First-principles data

formula  case  functional  remark  result
gaseous HfF2(OH)2  name: difluorodihydroxohafnium  r2SCAN-D4//ωB97X-D3(BJ)  not checked against measurements  ionisation energy (vertical) 11.44 eV; IP_ad 11.05 eV
gaseous RuEt(CO)  name: carbonyl(ethyl)ruthenium  B2GP-PLYP-D3(BJ)//ωB97X-D3(BJ)  not checked against measurements  ionisation energy (vertical) 7.43 eV; EA_vert 1.19 eV
gaseous InMe(OtBu)  name: (tert-butoxo)(methyl)indium  PBE0-D3(BJ)//ωB97X-D3(BJ)  not checked against measurements  ionisation energy (vertical) 7.21 eV; IP_ad 6.30 eV; EA_vert 1.25 eV; adiabatic electron affinity (AEA) 1.66 eV; vertical detachment energy (VDE) of the anion 1.84 eV
gaseous RuOF2  name: difluorooxoruthenium  PBE0-D3(BJ)//ωB97X-D3(BJ)  not checked against measurements  ionisation energy (vertical) 10.66 eV; EA_vert 2.16 eV; adiabatic electron affinity (AEA) 2.57 eV; vertical detachment energy (VDE) of the anion 2.71 eV
gaseous TaCl5(NCMe)  name: (acetonitrile)pentachlorotantalum  PBE0-D3(BJ)//ωB97X-D3(BJ)  not checked against measurements  ionisation energy (vertical) 9.82 eV; IP_ad 9.22 eV; EA_vert 1.77 eV; adiabatic electron affinity (AEA) 2.07 eV; vertical detachment energy (VDE) of the anion 2.36 eV
gaseous GaCl2(AsH3)  name: (arsine)dichlorogallium  B2GP-PLYP-D3(BJ)//ωB97X-D3(BJ)  not checked against measurements  ionisation energy (vertical) 7.97 eV; IP_ad 6.70 eV; EA_vert 1.75 eV; adiabatic electron affinity (AEA) 2.81 eV; vertical detachment energy (VDE) of the anion 3.65 eV
gaseous CoOI  name: iodooxocobalt  B2GP-PLYP-D3(BJ)//ωB97X-D3(BJ)  not checked against measurements; includes a large, rough spin-orbit shift  ionisation energy (vertical) 9.72 eV
gaseous GeH3(SiMe3)  name: (trimethylsilyl)germane  CCSD(T)//ωB97X-D3(BJ)  -  ionisation energy (vertical) 9.55 eV
gaseous CF2I2  name: difluorodiiodomethane  CCSD(T)//ωB97X-D3(BJ)  -  ionisation energy (vertical) 9.68 eV
gaseous GeH3(tBu)  name: (tert-butyl)germane  CCSD(T)//ωB97X-D3(BJ)  not checked against measurements  ionisation energy (vertical) 9.84 eV; IP_ad 8.86 eV
gaseous IrH  name: iridium monohydride  CCSD(T)//ωB97X-D3(BJ)  not checked against measurements  ionisation energy (vertical) 8.74 eV; IP_ad 8.74 eV
gaseous WCl  name: tungsten monochloride  CCSD(T)//ωB97X-D3(BJ)  not checked against measurements; includes a large, rough spin-orbit shift  ionisation energy (vertical) 8.07 eV; IP_ad 7.91 eV; EA_vert 1.62 eV; adiabatic electron affinity (AEA) 1.67 eV; vertical detachment energy (VDE) of the anion 1.73 eV
gaseous GaF3(NCMe)  name: (acetonitrile)trifluorogallium  PBE0-D3(BJ)//ωB97X-D3(BJ)  not checked against measurements  ionisation energy (vertical) 12.46 eV; IP_ad 11.54 eV; adiabatic electron affinity (AEA) 1.23 eV; vertical detachment energy (VDE) of the anion 3.05 eV
gaseous In(NH3)  name: ammineindium  ωB97M-V//ωB97X-D3(BJ)  not checked against measurements  ionisation energy (vertical) 4.89 eV; IP_ad 4.92 eV; adiabatic electron affinity (optimised anion fragmented but still loosely held together) 0.12 eV; vertical detachment energy of the anion (weakly bound fragments) 0.40 eV
gaseous ZnMe(OMe)  name: methoxo(methyl)zinc  B2GP-PLYP-D3(BJ)//ωB97X-D3(BJ)  not checked against measurements  ionisation energy (vertical) 9.55 eV; IP_ad 9.16 eV
gaseous S2  name: disulfur  CCSD(T)//ωB97X-D3(BJ)  not checked against measurements  ionisation energy (vertical) 9.33 eV; EA_vert 1.43 eV; vertical detachment energy (VDE) of the anion 1.74 eV